Task: estimate the DFT-r2SCAN result for an O atom (bonded to 2 In and 2 Zn at 1.98 to 2.25 Å) in amorphous InGaZnO4 cooled from the melt at 270 K/ps (quenched, defect-free, sample ID 6) (remark: such values missed their lab check; a learned potential made the glass).
Answer: ¹⁷O NMR quadrupolar coupling parameter C_Q -2.41 MHz and quadrupolar asymmetry parameter ηQ 0.77

Task: estimate the LAK on r2SCAN geometries result for an O atom (bonded to 2 In, 1 Ga and 1 Zn at 1.85 to 2.37 Å) in amorphous In-Ga-Zn oxide (In:Ga:Zn = 5:1:3) (defect-free, quenched sample 1) (remark: such values missed their lab check; a learned potential made the glass; the sign means little, as η is near 1).
Answer: ¹⁷O NMR quadrupolar coupling parameter C_Q -1.05 MHz